SrTaF7 (space group P21/m) was studied in HSEsol, where its calculated bandgap energy equals 7.71 eV.

Within DD-RSH-CAM, CsK₂OBr (space group P4/mmm) is found to have a calculated bandgap energy of 3.05 eV.